{"formula": "PtCaBa", "sg": "Pnma", "case": "wavelength: 633, thickness: 10", "xc": "GGA-PBEsol", "b*": 29, "metric chroma (C*)": 29, "integrated solar absorptance A_sol of an optically flat surface [%]": 45, "visible light transmission (VLT) at 10 nm film thickness [%]": 51, "width of the hyperbolic energy window [eV]": 0.00, "ΔR between polarizations at 633 nm [points]": 6}
{"formula": "AlIn2Mg2Li5", "sg": "R-3m", "case": "wavelength: 300, thickness: 10", "xc": "GGA-PBEsol", "b*": 1, "metric chroma (C*)": 3, "integrated solar absorptance A_sol of an optically flat surface [%]": 26, "visible light transmission (VLT) at 10 nm film thickness [%]": 16, "width of the hyperbolic energy window [eV]": 0.00, "ΔR between polarizations at 300 nm [points]": 0}
{"formula": "monoclinic molybdenum(IV) oxide", "sg": "P21/c", "case": "wavelength: 633, thickness: 200", "xc": "GGA-PBEsol", "b*": 9, "metric chroma (C*)": 19, "integrated solar absorptance A_sol of an optically flat surface [%]": 56, "visible light transmission (VLT) at 200 nm film thickness [%]": 1, "width of the hyperbolic energy window [eV]": 0.00, "ΔR between polarizations at 633 nm [points]": 23}
{"formula": "TcIr2", "sg": "Cmcm", "case": "wavelength: 633, thickness: 10", "xc": "r2SCAN meta-GGA", "b*": -3, "metric chroma (C*)": 3, "integrated solar absorptance A_sol of an optically flat surface [%]": 31, "visible light transmission (VLT) at 10 nm film thickness [%]": 9, "width of the hyperbolic energy window [eV]": 0.00, "ΔR between polarizations at 633 nm [points]": 10}
{"formula": "Be4Na3As4", "sg": "P-6m2", "case": "wavelength: 1550, thickness: 10", "xc": "GGA-PBE", "b*": -8, "metric chroma (C*)": 11, "integrated solar absorptance A_sol of an optically flat surface [%]": 68, "visible light transmission (VLT) at 10 nm film thickness [%]": 64, "width of the hyperbolic energy window [eV]": 0.00, "ΔR between polarizations at 1550 nm [points]": 5}
{"formula": "ZnPtGe", "sg": "Pnma", "case": "wavelength: 633, thickness: 10", "xc": "GGA-PBEsol", "b*": 21, "metric chroma (C*)": 21, "integrated solar absorptance A_sol of an optically flat surface [%]": 27, "visible light transmission (VLT) at 10 nm film thickness [%]": 42, "width of the hyperbolic energy window [eV]": 0.00, "ΔR between polarizations at 633 nm [points]": 4}
{"formula": "HgAuCs3", "sg": "R3c", "case": "wavelength: 633, thickness: 200", "xc": "r2SCAN meta-GGA", "b*": 21, "metric chroma (C*)": 29, "integrated solar absorptance A_sol of an optically flat surface [%]": 66, "visible light transmission (VLT) at 200 nm film thickness [%]": 4, "width of the hyperbolic energy window [eV]": 0.01, "ΔR between polarizations at 633 nm [points]": 4}
{"formula": "GaMgLi", "sg": "P-62m", "case": "wavelength: 350, thickness: 10", "xc": "GGA-PBEsol", "b*": -2, "metric chroma (C*)": 3, "integrated solar absorptance A_sol of an optically flat surface [%]": 29, "visible light transmission (VLT) at 10 nm film thickness [%]": 12, "width of the hyperbolic energy window [eV]": 0.00, "ΔR between polarizations at 350 nm [points]": 5}